DFT results

samarium(III) iodate (Sm(IO3)3) (P21/c, no. 14), vacancy on the oxygen sublattice, Wyckoff 4e, x = 0.23, y = 0.21, z = 0.83, equilibrated with the competing phases the compound would decompose into | r²SCAN with HSE06 band edges (remark: further charges may be stable) | defect formation energy with E_F halfway between the VBM and CBM: 1.68 eV
Cu2HgGeSe2S2 (C2, no. 5), sulfur-on-selenium antisite defect, under the most favorable growth conditions for the defect | r²SCAN with HSE06 band edges | charge-state 0 formation energy (E_F at the VB maximum): 0.09 eV
NaCr3O8 (112) surface (C2/m, no. 12), O termination above O | r²SCAN+U | μ_loc (topmost Cr atoms): 0.03 μ_B
ordered ZnTe0.25Se0.75 (11-20) surface (R3m, no. 160), Zn4TeSe3 termination above Zn4TeSe3, from the bulk band edges | r²SCAN+rVV10 | E_vac − E_VBM: 5.2 eV
tetragonal strontium titanium oxide (I4/mcm, no. 140), Cu(i) diffusion, doubly positive, unpaired electrons: 1 | HSE | E_mig for 3D diffusion: 1.92 eV
β-trisilicon tetranitride (P63/m, no. 176), hafnium atom occupying a silicon lattice site paired with a silicon-on-nitrogen antisite defect | HSE (remark: Hf_Si–Si_N(+4) may not be converged) | binding energy E_b (> 0 is attractive) for Hf(Si)^0 + Si(N)^2+ + 2 h⁺ ⇌ (Hf(Si)–Si(N))^4+: 3.46 eV
half-Heusler titanium cobalt antimonide, vacancy on the cobalt sublattice, under the most favorable growth conditions for the defect | r²SCAN with HSE06 band edges | charge-state +3 formation energy (E_F at the VB maximum): 0.57 eV | charge-state +2 formation energy (E_F at the VB maximum): 0.32 eV | charge-state +1 formation energy (E_F at the VB maximum): 0.12 eV | charge-state -1 formation energy (E_F at the VB maximum): 2.44 eV
CsVO2(SeO3) (P21, no. 4), (001) slab, O termination above Se and Cs, from the bulk band edges | HSE | E_vac − E_VBM: 7.1 eV
β-Ga2O3 (C2/m), Al on Ga's site next to C on O's site | r²SCAN (remark: Al_Ga–C_O(+4) has rearranged away from the named sites) | metastable transition level ε(3+/4+) measured from the VBM: 1.25 eV
Y6RhSb2 (10-10) surface (P-62m, no. 189), Y termination above Sb | r²SCAN+rVV10 | μ_loc (topmost Y atoms): 0.03 μ_B
barium trisulfide (BaS3) (P-421m, no. 113), (101) slab, S termination above Ba, from the bulk band edges | r²SCAN+rVV10 | electron affinity (EA): 2.9 eV
rhombohedral Bi2Te3 (R-3m), F on Te's site, site 3a at 0 0 0 | r²SCAN+rVV10 with HSE06 band edges | transition level ε(-/+) measured from the VBM: 0.65 eV | transition level ε(-/+) measured down from the CBM: 0.20 eV
Mg2CdZnS4 (I-42m, no. 121), vacancy on the magnesium sublattice | r²SCAN with HSE06 band edges | FWHM at room temperature of the luminescence from electron capture by a centre of charge -1: 0.44 eV
MnPtF6 (01-12) surface (R-3, no. 148), F termination above 2 F | r²SCAN+U | offset of the empty surface band minimum below the bulk CBM: 0.12 eV | direction-averaged surface stress (tensile positive): 0.4 N/m
Sc3InO (111) surface (Pm-3m, no. 221), half a plane of O termination above Sc3In | r²SCAN | workfunction: 4.0 eV
RuPS (P21/c), interstitial H | r²SCAN with HSE06 band edges | number of unpaired spins in charge state +1: 0.00 | number of unpaired spins in charge state 0: 1 | number of unpaired spins in charge state -1: 0.00
Nb3Ga2 (211) surface (P4/mbm, no. 127), half a plane of Nb termination above Nb and 2 Ga | r²SCAN | surface energy: 2.3 J m⁻²
Ca2Pd2Sb (110) surface (C2/c, no. 15), 2 Ca termination above Pd and, on the other side, Pd termination above Ca | r²SCAN | average surface energy of the two slab faces: 1.03 J m⁻² | isotropic part of the mean tensile surface stress: 0.5 N/m
AgCd2GaS4 (110) surface (I-42m, no. 121), S termination above 2 Cd, from the bulk band edges | r²SCAN | E_vac − E_VBM: 6.1 eV
SrZnAsF (P4/nmm, no. 129), promethium atom occupying a strontium lattice site, under the most favorable growth conditions for the defect | r²SCAN with HSE06 band edges (remark: further charges may be stable) | charge-state +1 formation energy (E_F at the VB maximum): -0.41 eV | charge-state 0 formation energy (E_F at the VB maximum): 1.08 eV
BaAl2Sb2O7 (R32, no. 155), fluorine atom occupying an oxygen lattice site, Wyckoff position 3b at (0, 0, 0.5) | r²SCAN with HSE06 band edges | number of unpaired spins in charge state +1: 0.00 | number of unpaired spins in charge state 0: 1 | number of unpaired spins in charge state -1: 0.00
ordered GeSe0.5S0.5 (101) surface (P21/m, no. 11), Ge termination above Ge | r²SCAN+rVV10 | outward relaxation of surface Ge atoms relative to the slab center: -0.74 angstrom
Ba4Mg(CN2)4F2 (100) surface (P21/c, no. 14), N termination above C | r²SCAN | outward relaxation of surface N atoms relative to the slab center: -0.79 angstrom
monoclinic HfO2 (P21/c), Mg on Hf's site next to W on Hf's site | HSE (remark: the host may rearrange around Mg_Hf–W_Hf(+2)) | binding energy E_b (> 0 is attractive) for Mg(Hf)^0 + W(Hf)^2+ ⇌ (Mg(Hf)–W(Hf))^2+: 0.32 eV